Calculated properties

r²SCAN predicts that Ti3Nb2B6 in Cmmm has an elongation of the equilibrium morphology of 1.03, a flatness of the Wulff polyhedron of 1.067, a fraction of the Wulff shape covered by the predominant {hkl} family of 40 %, a mean specific surface energy of the Wulff polyhedron of 3.17 J m⁻², a formation energy at a particle size of 5 nm of -0.683 eV per atom and a sphericity of the Wulff shape of 0.94.
r2SCAN+U predicts that AlMoO3 in P21/m has an elongation of the equilibrium morphology of 1.02, a flatness of the Wulff polyhedron of 2.29, a fraction of the Wulff shape covered by the predominant {hkl} family of 48 %, a mean specific surface energy of the Wulff polyhedron of 0.95 J m⁻² and a formation energy at a particle size of 5 nm of -2.462 eV per atom.
r2SCAN+rVV10 predicts that KGaGeSe4 in Pnnm has an elongation of the equilibrium morphology of 2.811, a flatness of the Wulff polyhedron of 1.02, a fraction of the Wulff shape covered by the predominant {hkl} family of 57 %, a mean specific surface energy of the Wulff polyhedron of 0.28 J m⁻², a formation energy at a particle size of 5 nm of -0.722 eV per atom and a sphericity of the Wulff shape of 0.81.
r²SCAN gives WC-type VN in P-6m2 an elongation of the equilibrium morphology of 1.08, a flatness of the Wulff polyhedron of 1, a mean specific surface energy of the Wulff polyhedron of 3.34 J m⁻², a formation energy at a particle size of 5 nm of -1.135 eV per atom, a sphericity of the Wulff shape of 0.97 and an area fraction of {0001} facets in the Wulff shape of 1.2 %.
r2SCAN+rVV10 predicts that MgZn3S4 in P-43m has an elongation of the equilibrium morphology of 1, a flatness of the Wulff polyhedron of 1, a fraction of the Wulff shape covered by the predominant {hkl} family of 97 %, a mean specific surface energy of the Wulff polyhedron of 0.71 J m⁻², a formation energy at a particle size of 5 nm of -1.010 eV per atom and a sphericity of the Wulff shape of 0.91.
r²SCAN predicts that HfOsSi in P-62m has an elongation of the equilibrium morphology of 1, a flatness of the Wulff polyhedron of 1.1, a mean specific surface energy of the Wulff polyhedron of 2.25 J m⁻², a formation energy at a particle size of 5 nm of -0.601 eV per atom and a sphericity of the Wulff shape of 0.91.
r2SCAN+rVV10 gives BiSb2Te3 in P-3m1 an elongation of the equilibrium morphology of 1, a flatness of the Wulff polyhedron of 2.7, a fraction of the Wulff shape covered by the predominant {hkl} family of 53 %, a mean specific surface energy of the Wulff polyhedron of 0.30 J m⁻², a formation energy at a particle size of 5 nm of -0.065 eV per atom and a sphericity of the Wulff shape of 0.78.
r²SCAN predicts that TiW3 in Immm has an elongation of the equilibrium morphology of 1.01, a flatness of the Wulff polyhedron of 1.02, a mean specific surface energy of the Wulff polyhedron of 3.202 J m⁻², a formation energy at a particle size of 5 nm of 0.342 eV per atom and a sphericity of the Wulff shape of 0.95.
r²SCAN gives Zr5CrSb2 in I4/mcm an elongation of the equilibrium morphology of 1.14, a flatness of the Wulff polyhedron of 1, a mean specific surface energy of the Wulff polyhedron of 1.45 J m⁻², a formation energy at a particle size of 5 nm of -0.290 eV per atom and a sphericity of the Wulff shape of 0.96.
r²SCAN gives Ba8Nb7O24 in P3m1 (remark: with most of the surface rearranged) an elongation of the equilibrium morphology of 1, a flatness of the Wulff polyhedron of 1.71, a fraction of the Wulff shape covered by the predominant {hkl} family of 47 %, a mean specific surface energy of the Wulff polyhedron of 0.763 J m⁻², a formation energy at a particle size of 5 nm of -3.044 eV per atom and a sphericity of the Wulff shape of 0.84.
r²SCAN predicts that Zr2CuSb3 in P-4m2 (remark: with most of the surface rearranged) has an elongation of the equilibrium morphology of 1, a flatness of the Wulff polyhedron of 1.329, a fraction of the Wulff shape covered by the predominant {hkl} family of 38 %, a mean specific surface energy of the Wulff polyhedron of 0.87 J m⁻², a formation energy at a particle size of 5 nm of -0.367 eV per atom and a sphericity of the Wulff shape of 0.90.
r²SCAN predicts that LaAg2Bi2 in Cmcm has an elongation of the equilibrium morphology of 1.02, a flatness of the Wulff polyhedron of 1.004, a fraction of the Wulff shape covered by the predominant {hkl} family of 37 %, a mean specific surface energy of the Wulff polyhedron of 0.68 J m⁻², a formation energy at a particle size of 5 nm of -0.373 eV per atom and a sphericity of the Wulff shape of 0.94.
r2SCAN+rVV10 gives CaYRh2 in P4/mmm an elongation of the equilibrium morphology of 1, a flatness of the Wulff polyhedron of 1.017, a mean specific surface energy of the Wulff polyhedron of 1.54 J m⁻², a formation energy at a particle size of 5 nm of -0.374 eV per atom and a sphericity of the Wulff shape of 0.97.
r²SCAN gives V4C in I41/amd an elongation of the equilibrium morphology of 1, a flatness of the Wulff polyhedron of 1.065, a fraction of the Wulff shape covered by the predominant {hkl} family of 39 %, a mean specific surface energy of the Wulff polyhedron of 2.88 J m⁻², a formation energy at a particle size of 5 nm of 0.015 eV per atom and a sphericity of the Wulff shape of 0.96.
r2SCAN+U predicts that Y4Ti3SnO14 in R-3m has an elongation of the equilibrium morphology of 1, a flatness of the Wulff polyhedron of 1.03, a fraction of the Wulff shape covered by the predominant {hkl} family of 42 %, a mean specific surface energy of the Wulff polyhedron of 1.35 J m⁻², a formation energy at a particle size of 5 nm of -3.360 eV per atom and a sphericity of the Wulff shape of 0.93.
r2SCAN+rVV10 gives BaGe2 in Pnma an elongation of the equilibrium morphology of 1.018, a flatness of the Wulff polyhedron of 1, a fraction of the Wulff shape covered by the predominant {hkl} family of 24 %, a mean specific surface energy of the Wulff polyhedron of 0.63 J m⁻², a formation energy at a particle size of 5 nm of -0.497 eV per atom and a sphericity of the Wulff shape of 0.96.